DFT results

crystal; symmetry; case; method; result
Ca2CuFeO3Se; P4/nmm; -; PET-OMat-S (machine-learned potential); bulk modulus 90 GPa
monoclinic BaBiO3; C2/m; +3.6% shear strain between [010] and [100]; PBEsol; "electronic density of states near the Fermi level (within about 0.2 eV) 0.045 states/eV per atom; strain-induced change in total energy 2.366 meV/atom; tangential stress 1.103 GPa"
SrAg2GeS2Se2; P1; P1 chemical order, 56% hetero-pairs; PET-OMAD-S (machine-learned potential); formation enthalpy -0.71 eV atom⁻¹
MnNiSn; Cmcm; -; PBEsol; bulk modulus 132 GPa